Calculated properties

Calculations on the (001) surface of Ti3B3N (Cmcm) (6.0 Å film) with r²SCAN yield a density of states within about 0.2 eV of the Fermi level of 0.437 states/eV per atom.
Calculations on orthorhombic Y4PtCu3 (Pmm2) with GGA-PBEsol yield an elastic Debye temperature of 224.8 K.
Calculations on orthorhombic BaPtPdAl2 (Cmme) with HSE yield a calculated band gap of 0.00 eV.
Calculations on Lu_V in CsCl-type VRu (Lu doping level: 6.25%) with MS0 yield a density of states within about 0.4 eV of the Fermi level of 1.250 states/eV per atom.
Calculations on neutral N_i in orthorhombic YSc2InN4 (Pmmm) (32-atom cell, μ_i = μ_i(pure element)) with PET-OMat-S+D3(BJ) (machine-learned potential) yield a defect formation energy of 2.15 eV.
Calculations on orthorhombic Mg2InAsN4 (Pmn21) with GGA-PBEsol yield a calculated band gap of 1.61 eV.
Calculations on Rh_Co in inverse Heusler Fe2CoGe (1 out of 8) with GGA-PBEsol yield a substitution energy of -0.11 eV.
With GGA-PBEsol, we obtain for Al_Pd in pyrite-type palladium diselenide (1 out of 8) a substitution energy of -0.41 eV.
With HSE, we obtain for Re_Zn in monoclinic ZnMoO4 (zinc molybdenum oxide) (P2/c) (1 out of 4) (remark: doubtful: differences from other cells or methods may come from unequal k-meshes, smearings or other settings) a largest spin moment on one atom of 1.548 μB.
With PET-OMat-S (machine-learned potential), we obtain for a (110)-oriented surface of orthorhombic Sc2Cu2Sn (Cmmm) (11.9 Å thick) a surface energy of 1.35 J/m².
With r²SCAN, we obtain for monoclinic La4Ir4ZnPd3 (P2/m) a mean distance from Pd to its 6 nearest neighbours of 2.739 Å and a mean distance from Zn to its 6 nearest neighbours of 2.646 Å.
With HSE, we obtain for a neutral Ni vacancy (6-fold site) in CuCo3Ni2S8 (R3m) (28-atom cell) a density of states within about 0.4 eV of the Fermi level of 0.350 states/eV per atom.
Calculations on a (101)-oriented surface of tetragonal NbRh (P4/mmm) (6.8 Å thick) with TM yield a density of states within about 0.2 eV of the Fermi level of 1.181 states/eV per atom.
With GGA-PBEsol, we obtain for trigonal K2PbSnAs2 (P3m1) a calculated widest gap near the Fermi level of 0.337 eV and a calculated gap between filled and empty levels of 0.337 eV.
With GGA-PBEsol, we obtain for a (10-10) film of TiPdIn (≈8 Å thick, In → Mg substitution at the outermost In sites) a mean distance to the nearest neighbour of 2.645 Å, a height between the outermost atoms of 7.740 Å and a distance from a replaced site to the nearest atom of the rest of the film of 2.635 Å.
With r2SCAN+D3(BJ), we obtain for P_Se (site 3 of 4) in trigonal In8Te3Se4S (P3m1) (1 out of 12) (remark: doubtful: the moment doesn't fit the electron count, so bands are partly filled on this k-mesh) a calculated widest gap near the Fermi level of 0.484 eV and a calculated gap between filled and empty levels of 0.000 eV.
With GGA-PBEsol, we obtain for As_Ge (4-fold site) in orthorhombic Ca2CuZn4Ge3 (C222) (1 out of 9) a substitution energy of -0.06 eV.
With AM05, we obtain for corundum-type V2O3 (R-3c) a density of states within about 0.4 eV of the Fermi level of 0.824 states/eV per atom, a spin polarisation near the Fermi level of 48.45 % and a largest spin moment on one atom of 1.162 μB. In experiments on it, the ordered moment is 1.2 μB (for V).
Calculations on a sheet of Sn2GeS2Se4 with PBEsol+D3(BJ) yield a calculated widest gap near the Fermi level of 0.530 eV and a calculated gap between filled and empty levels of 0.530 eV.
Calculations on a (110)-oriented surface of half-Heusler TmPtSb (4.6 Å thick) with GGA-PBEsol yield a net moment of 0.48 μB per atom.
With SCAN+rVV10, we obtain for a (11-20)-oriented surface of rhombohedral CaPdAgZn (R3m) (8.8 Å thick) a density of states within about 0.2 eV of the Fermi level of 0.410 states/eV per atom.
With GGA-PBEsol, we obtain for the (11-20) surface of MgHf2C (R3m) (8.1 Å film) a density of states within about 0.2 eV of the Fermi level of 0.766 states/eV per atom.
Calculations on a (010)-oriented surface of orthorhombic MgNiSi (Pnma) (9.9 Å thick) with r²SCAN yield a surface energy of 1.54 J/m².
Calculations on a (101)-oriented surface of tetragonal Rh2AgZn3 (P4/mmm) (11.5 Å thick) with HISS yield a work function of 3.91 eV.